{"formula": "Sr–Os pair (neutral atoms, isolated)", "case": "lowest state found, referenced to the free atoms", "xc": "scalar-relativistic r2SCAN", "remark": "not checked against measurements", "interaction energy (0.8 Å apart) [eV]": 607.5, "interaction energy (0.9 Å apart) [eV]": 369.2, "interaction energy (1 Å apart) [eV]": 226.0}
{"formula": "Ne–Ca pair (neutral atoms, isolated)", "case": "lowest state found, referenced to the free atoms", "xc": "scalar-relativistic PBE0", "remark": "not checked against measurements", "interaction energy (2.6 Å apart) [eV]": 0.237, "interaction energy (2.8 Å apart) [eV]": 0.163, "interaction energy (3 Å apart) [eV]": 0.109, "interaction energy (3.25 Å apart) [eV]": 0.061, "interaction energy (3.5 Å apart) [eV]": 0.031}
{"formula": "Li–Sr pair (neutral atoms, isolated)", "case": "lowest state found, referenced to the free atoms", "xc": "scalar-relativistic CCSD(T)", "remark": "not checked against measurements", "interaction energy (0.1 Å apart) [eV]": 7940.8, "interaction energy (0.125 Å apart) [eV]": 5504.5, "interaction energy (0.15 Å apart) [eV]": 3985.0, "interaction energy (0.2 Å apart) [eV]": 2298.9, "interaction energy (0.25 Å apart) [eV]": 1471.6, "interaction energy (0.3 Å apart) [eV]": 1017.6}
{"formula": "Xe–Bi pair (neutral atoms, isolated)", "case": "lowest state found, referenced to the free atoms", "xc": "scalar-relativistic PBE0", "remark": "not checked against measurements; lacks spin-orbit coupling, which matters here", "interaction energy (3.25 Å apart) [eV]": 0.381, "interaction energy (3.5 Å apart) [eV]": 0.171, "interaction energy (3.75 Å apart) [eV]": 0.072, "interaction energy (4 Å apart) [eV]": 0.026}
{"formula": "an isolated pair of neutral F and Ta atoms", "case": "lowest electronic state found, relative to the separate atoms", "xc": "scalar-relativistic PBE0", "remark": "not checked against measurements", "interaction energy (0.5 Å apart) [eV]": 950.8, "interaction energy (0.6 Å apart) [eV]": 515.6, "interaction energy (0.7 Å apart) [eV]": 285.7}
{"formula": "an isolated pair of neutral Se and I atoms", "case": "lowest electronic state found, relative to the separate atoms", "xc": "scalar-relativistic ωB97M-V", "remark": "not checked against measurements", "interaction energy (0.7 Å apart) [eV]": 892.7, "interaction energy (0.8 Å apart) [eV]": 543.5, "interaction energy (0.9 Å apart) [eV]": 336.8, "interaction energy (1 Å apart) [eV]": 216.1, "interaction energy (1.1 Å apart) [eV]": 143.1, "interaction energy (1.2 Å apart) [eV]": 96.38}
{"formula": "Cu–Cs pair (neutral atoms, isolated)", "case": "lowest state found, referenced to the free atoms", "xc": "scalar-relativistic LDA", "remark": "not checked against measurements; the basis may hold a barely bound electron too tightly", "interaction energy (0.4 Å apart) [eV]": 4499.6}
{"formula": "Li–Cd pair (neutral atoms, isolated)", "case": "lowest state found, referenced to the free atoms", "xc": "scalar-relativistic Hartree-Fock", "remark": "not checked against measurements", "interaction energy (0.1 Å apart) [eV]": 9665.4, "interaction energy (0.125 Å apart) [eV]": 6659.5, "interaction energy (0.15 Å apart) [eV]": 4838.2, "interaction energy (0.2 Å apart) [eV]": 2868.4, "interaction energy (0.25 Å apart) [eV]": 1857.3, "interaction energy (0.3 Å apart) [eV]": 1242.2}
{"formula": "N–Te pair (neutral atoms, isolated)", "case": "lowest state found, referenced to the free atoms", "xc": "scalar-relativistic MP2", "remark": "not checked against measurements", "interaction energy (1.6 Å apart) [eV]": -1.459, "interaction energy (1.8 Å apart) [eV]": -2.796}
{"formula": "Ne–Lu pair (neutral atoms, isolated)", "case": "lowest state found, referenced to the free atoms", "xc": "scalar-relativistic ωB97M-V", "remark": "not checked against measurements", "interaction energy (1.2 Å apart) [eV]": 32.70, "interaction energy (1.3 Å apart) [eV]": 21.41, "interaction energy (1.4 Å apart) [eV]": 13.94, "interaction energy (1.5 Å apart) [eV]": 9.060, "interaction energy (1.6 Å apart) [eV]": 5.910, "interaction energy (1.8 Å apart) [eV]": 2.609}
{"formula": "H–N pair (neutral atoms, isolated)", "case": "lowest state found, referenced to the free atoms", "xc": "scalar-relativistic MP2", "remark": "not checked against measurements", "interaction energy (0.6 Å apart) [eV]": 7.685, "interaction energy (0.7 Å apart) [eV]": 1.493, "interaction energy (0.8 Å apart) [eV]": -1.552, "interaction energy (0.9 Å apart) [eV]": -2.906}
{"formula": "Cl–Ti pair (neutral atoms, isolated)", "case": "lowest state found, referenced to the free atoms", "xc": "scalar-relativistic r2SCAN", "remark": "not checked against measurements", "interaction energy (0.2 Å apart) [eV]": 7288.9, "interaction energy (0.25 Å apart) [eV]": 4690.4, "interaction energy (0.3 Å apart) [eV]": 3109.6, "interaction energy (0.35 Å apart) [eV]": 2121.6, "interaction energy (0.4 Å apart) [eV]": 1502.9, "interaction energy (0.45 Å apart) [eV]": 1099.3}
{"formula": "Na–Sc pair (neutral atoms, isolated)", "case": "lowest state found, referenced to the free atoms", "xc": "scalar-relativistic r2SCAN", "remark": "not checked against measurements", "interaction energy (0.4 Å apart) [eV]": 1056.8, "interaction energy (0.45 Å apart) [eV]": 765.0, "interaction energy (0.5 Å apart) [eV]": 557.1, "interaction energy (0.6 Å apart) [eV]": 313.3, "interaction energy (0.7 Å apart) [eV]": 191.0, "interaction energy (0.8 Å apart) [eV]": 125.3}
{"formula": "an isolated pair of neutral F and Re atoms", "case": "lowest electronic state found, relative to the separate atoms", "xc": "scalar-relativistic Hartree-Fock", "remark": "not checked against measurements", "interaction energy (0.5 Å apart) [eV]": 987.2, "interaction energy (0.6 Å apart) [eV]": 535.0, "interaction energy (0.7 Å apart) [eV]": 296.3}
{"formula": "N–Ne pair (neutral atoms, isolated)", "case": "lowest state found, referenced to the free atoms", "xc": "scalar-relativistic r2SCAN", "remark": "not checked against measurements", "interaction energy (0.7 Å apart) [eV]": 61.30, "interaction energy (0.8 Å apart) [eV]": 36.12, "interaction energy (0.9 Å apart) [eV]": 22.37, "interaction energy (1 Å apart) [eV]": 14.67, "interaction energy (1.1 Å apart) [eV]": 10.21, "interaction energy (1.2 Å apart) [eV]": 7.529}
{"formula": "an isolated pair of neutral B and Kr atoms", "case": "lowest electronic state found, relative to the separate atoms", "xc": "scalar-relativistic LDA", "remark": "not checked against measurements", "interaction energy (2.6 Å apart) [eV]": -0.151, "interaction energy (2.8 Å apart) [eV]": -0.159, "interaction energy (3 Å apart) [eV]": -0.142}
{"formula": "Zn–Ga pair (neutral atoms, isolated)", "case": "lowest state found, referenced to the free atoms", "xc": "scalar-relativistic Hartree-Fock", "remark": "not checked against measurements", "interaction energy (0.25 Å apart) [eV]": 9565.1, "interaction energy (0.3 Å apart) [eV]": 6270.6, "interaction energy (0.35 Å apart) [eV]": 4201.0, "interaction energy (0.4 Å apart) [eV]": 2835.5, "interaction energy (0.45 Å apart) [eV]": 1984.7, "interaction energy (0.5 Å apart) [eV]": 1441.3}
{"formula": "Mo–Tl pair (neutral atoms, isolated)", "case": "lowest state found, referenced to the free atoms", "xc": "scalar-relativistic PBE0", "remark": "not checked against measurements; lacks spin-orbit coupling, which matters here", "interaction energy (1.8 Å apart) [eV]": 11.15, "interaction energy (2 Å apart) [eV]": 4.606, "interaction energy (2.2 Å apart) [eV]": 1.432, "interaction energy (2.4 Å apart) [eV]": 0.081, "interaction energy (2.6 Å apart) [eV]": -0.628}
{"formula": "Ne–Al pair (neutral atoms, isolated)", "case": "lowest state found, referenced to the free atoms", "xc": "scalar-relativistic MP2", "remark": "not checked against measurements", "interaction energy (0.1 Å apart) [eV]": 9783.9, "interaction energy (0.15 Å apart) [eV]": 5087.2, "interaction energy (0.2 Å apart) [eV]": 3062.1, "interaction energy (0.25 Å apart) [eV]": 1959.6, "interaction energy (0.3 Å apart) [eV]": 1300.0, "interaction energy (0.35 Å apart) [eV]": 892.6}
{"formula": "Ge–Cd pair (neutral atoms, isolated)", "case": "lowest state found, referenced to the free atoms", "xc": "scalar-relativistic ωB97M-V", "remark": "not checked against measurements", "interaction energy (1.4 Å apart) [eV]": 28.61, "interaction energy (1.5 Å apart) [eV]": 18.58, "interaction energy (1.6 Å apart) [eV]": 12.03, "interaction energy (1.8 Å apart) [eV]": 4.811, "interaction energy (2 Å apart) [eV]": 1.573, "interaction energy (2.2 Å apart) [eV]": 0.154}
{"formula": "O–Mg pair (neutral atoms, isolated)", "case": "lowest state found, referenced to the free atoms", "xc": "scalar-relativistic CCSD(T)", "remark": "not checked against measurements; less sure, as one determinant describes the pair poorly", "interaction energy (1.4 Å apart) [eV]": 0.324, "interaction energy (1.5 Å apart) [eV]": -1.197}
{"formula": "Be–Ne pair (neutral atoms, isolated)", "case": "lowest state found, referenced to the free atoms", "xc": "scalar-relativistic LDA", "remark": "not checked against measurements", "interaction energy (0.05 Å apart) [eV]": 8352.5, "interaction energy (0.07 Å apart) [eV]": 5363.9, "interaction energy (0.1 Å apart) [eV]": 3232.5, "interaction energy (0.125 Å apart) [eV]": 2286.6, "interaction energy (0.15 Å apart) [eV]": 1684.7, "interaction energy (0.2 Å apart) [eV]": 993.0}
{"formula": "Li–Ba pair (neutral atoms, isolated)", "case": "lowest state found, referenced to the free atoms", "xc": "scalar-relativistic LDA", "remark": "not checked against measurements", "interaction energy (0.35 Å apart) [eV]": 964.3, "interaction energy (0.4 Å apart) [eV]": 700.8, "interaction energy (0.45 Å apart) [eV]": 525.1, "interaction energy (0.5 Å apart) [eV]": 400.9, "interaction energy (0.6 Å apart) [eV]": 240.6, "interaction energy (0.7 Å apart) [eV]": 149.4}
{"formula": "an isolated pair of neutral Te atoms", "case": "lowest electronic state found, relative to the separate atoms", "xc": "scalar-relativistic LDA", "remark": "not checked against measurements", "interaction energy (1.4 Å apart) [eV]": 59.60, "interaction energy (1.5 Å apart) [eV]": 39.69, "interaction energy (1.6 Å apart) [eV]": 25.77, "interaction energy (1.8 Å apart) [eV]": 9.072, "interaction energy (2 Å apart) [eV]": 0.991, "interaction energy (2.2 Å apart) [eV]": -2.618}
{"formula": "N–Cd pair (neutral atoms, isolated)", "case": "lowest state found, referenced to the free atoms", "xc": "scalar-relativistic LDA", "remark": "not checked against measurements", "interaction energy (1.6 Å apart) [eV]": 1.675, "interaction energy (1.8 Å apart) [eV]": 0.117, "interaction energy (2 Å apart) [eV]": -0.457, "interaction energy (2.2 Å apart) [eV]": -0.632}
{"formula": "Al–Mo pair (neutral atoms, isolated)", "case": "lowest state found, referenced to the free atoms", "xc": "scalar-relativistic LDA", "remark": "not checked against measurements", "interaction energy (1.8 Å apart) [eV]": 1.304, "interaction energy (2 Å apart) [eV]": -0.551, "interaction energy (2.2 Å apart) [eV]": -1.586, "interaction energy (2.4 Å apart) [eV]": -1.860}
{"formula": "C–W pair (neutral atoms, isolated)", "case": "lowest state found, referenced to the free atoms", "xc": "scalar-relativistic ωB97M-V", "remark": "not checked against measurements; lacks spin-orbit coupling, which matters here", "interaction energy (1.4 Å apart) [eV]": -1.743, "interaction energy (1.5 Å apart) [eV]": -3.848}
{"formula": "Ir–Pt pair (neutral atoms, isolated)", "case": "lowest state found, referenced to the free atoms", "xc": "scalar-relativistic Hartree-Fock", "remark": "not checked against measurements; lacks spin-orbit coupling, which matters here", "interaction energy (1.1 Å apart) [eV]": 196.6, "interaction energy (1.2 Å apart) [eV]": 122.4, "interaction energy (1.3 Å apart) [eV]": 77.42, "interaction energy (1.4 Å apart) [eV]": 49.45, "interaction energy (1.5 Å apart) [eV]": 31.13, "interaction energy (1.6 Å apart) [eV]": 19.40}
{"formula": "In–Sb pair (neutral atoms, isolated)", "case": "lowest state found, referenced to the free atoms", "xc": "scalar-relativistic MP2", "remark": "not checked against measurements", "interaction energy (1 Å apart) [eV]": 288.8, "interaction energy (1.1 Å apart) [eV]": 182.7, "interaction energy (1.2 Å apart) [eV]": 116.0, "interaction energy (1.3 Å apart) [eV]": 74.26, "interaction energy (1.4 Å apart) [eV]": 47.89, "interaction energy (1.5 Å apart) [eV]": 30.95}
{"formula": "In–Lu pair (neutral atoms, isolated)", "case": "lowest state found, referenced to the free atoms", "xc": "scalar-relativistic Hartree-Fock", "remark": "not checked against measurements", "interaction energy (1.5 Å apart) [eV]": 36.12, "interaction energy (1.6 Å apart) [eV]": 25.34, "interaction energy (1.8 Å apart) [eV]": 12.59, "interaction energy (2 Å apart) [eV]": 6.066, "interaction energy (2.2 Å apart) [eV]": 2.574, "interaction energy (2.4 Å apart) [eV]": 0.642}
{"formula": "C–Ta pair (neutral atoms, isolated)", "case": "lowest state found, referenced to the free atoms", "xc": "scalar-relativistic r2SCAN", "remark": "not checked against measurements; lacks spin-orbit coupling, which matters here", "interaction energy (0.8 Å apart) [eV]": 120.3, "interaction energy (0.9 Å apart) [eV]": 69.02, "interaction energy (1 Å apart) [eV]": 38.88, "interaction energy (1.1 Å apart) [eV]": 20.74, "interaction energy (1.2 Å apart) [eV]": 9.599, "interaction energy (1.3 Å apart) [eV]": 2.761}
{"formula": "an isolated pair of neutral Cd and Tl atoms", "case": "lowest electronic state found, relative to the separate atoms", "xc": "scalar-relativistic CCSD(T)", "remark": "not checked against measurements; lacks spin-orbit coupling, which matters here", "interaction energy (2 Å apart) [eV]": 4.997, "interaction energy (2.2 Å apart) [eV]": 2.034, "interaction energy (2.4 Å apart) [eV]": 0.710, "interaction energy (2.6 Å apart) [eV]": 0.128, "interaction energy (2.8 Å apart) [eV]": -0.111}